[DFT (r2SCAN)] Cu (Fm-3m), Ag-O pair (Ag on Cu's site and interstitial O), 108-site supercell (remark: not checked against measurements): binding energy Eb in the most energetically favorable arrangement identified (positive values indicate attraction) = 0.132 eV
[RPBE on rescaled r²SCAN geometries] Al (aluminum) (Fm3̄m), F-O complex (off-center substitutional F at the Al site, interstitial O), 108-site cell, d(F–O) = 2.66 Å, 1 host neighbor in common, CN(F–Al) = 3, CN(O–Al) = 4 (remark: not checked against measurements; takes r2SCAN's k-mesh correction, which is too large for this functional; may include binding to the vacancy beside F; the interaction reaches far, so further shells and periodic images may matter): pair binding energy (positive when binding is favorable) = 0.248 eV